Mn<sub>2</sub>Zn<sub>5</sub>, slab model of the (001) surface, t<sub>film</sub> ≈ 10 Å, surface ∥ parent {11-23}_hex | HSE06 (remark: not the ground state) | net magnetic moment: 1.2 μB per atom
IrCo2Al, (110) film, about 7 Å thick, with Ag for the outermost Al | LDA | net magnetic moment: 0.3 μB per atom
PuOBr (space group P4/nmm), (100) surface, 10.1 Å film | PBEsol | net magnetic moment: 1.7 μB per atom
PdCoNiRhO6 (space group R3) | HSE06 | net magnetic moment: 0.2 μB per atom
Fe<sub>6</sub>Pd<sub>8</sub>CoNi (space group Cmmm) | PBEsol | net magnetic moment: 1.4 μB per atom
Ni$_{2}$FeMgC (space group P4/mmm, no. 123) | HSE06 | net magnetic moment: 0.4 μB per atom
GdSbO<sub>4</sub> (space group P2/c) | optB86b-vdW+U+SOC | net magnetic moment: 1.2 μB per atom
(110)-oriented Zr<sub>2</sub>CrZn surface (space group P4/mmm), film thickness 11.5 Å | LDA | net magnetic moment: 0.3 μB per atom
(110)-oriented RuRhCo surface (space group I4mm), film thickness 9.3 Å | HISS (remark: doubtful: the cells may be in different spin or electronic states, so their differences needn't come from the stated change) | net magnetic moment: 1.9 μB per atom
(110)-oriented MgNbCo<sub>2</sub> surface (space group Fm-3m), film thickness 10.6 Å | r²SCAN | net magnetic moment: 0.4 μB per atom
ZrVSe4 (space group P21) | HSE06 | net magnetic moment: 0.2 μB per atom
CoNiMn2 (space group P4/mmm) | r²SCAN | net magnetic moment: 2.3 μB per atom
Mn<sub>3</sub>Ga<sub>2</sub>Al<sub>2</sub>, slab model of the (100) surface, thickness ≈ 8 Å, indices referred to the ordered cell, In substituted for the outermost Al | vdW-DF-cx | net magnetic moment: 1.1 μB per atom
(100)-oriented H<sub>2</sub>V<sub>2</sub>O<sub>5</sub> surface (space group C2/m), film thickness 11.9 Å | PBEsol | net magnetic moment: 0.2 μB per atom
Mn2AlO6, (10-10) film, about 8 Å thick (on the ordered crystal's own axes) | HSE06 | net magnetic moment: 0.6 μB per atom
CaCoNiGe2 (space group I-4m2) | MVS | net magnetic moment: 0.3 μB per atom
Ti3In2 (space group R-3m), (10-11) surface, 7.8 Å film | HSE06 | net magnetic moment: 0.7 μB per atom
CaCr<sub>2</sub>O<sub>6</sub> (space group C2/m) | LAK | net magnetic moment: 0.2 μB per atom
Fe<sub>5</sub>CoNi<sub>4</sub>, slab model of the (110) surface, thickness ≈ 8 Å, indexed as {310} in the underlying tetragonal cell, Pd substituted for the outermost Fe | HSE06 | net magnetic moment: 1.8 μB per atom
(100)-oriented LaCuCoP<sub>2</sub> surface (space group I-4m2), film thickness 5.9 Å | PBEsol | net magnetic moment: 0.1 μB per atom
(11-20)-oriented YMnC<sub>2</sub> surface (space group P6<sub>3</sub>/mmc), film thickness 5.0 Å | PBEsol (remark: doubtful: the cells may differ in a second way, such as a distortion that only some of them made, so their differences needn't come from the stated change) | net magnetic moment: 0.5 μB per atom
TaNbMnB4 (space group Imm2) | PBEsol | net magnetic moment: 0.3 μB per atom
VOF (space group P41212), (001) surface, 7.6 Å film | PBEsol | net magnetic moment: 0.7 μB per atom
Fe<sub>5</sub>Ag<sub>4</sub>Ni (space group Pmmm) | HSE06 | net magnetic moment: 1.7 μB per atom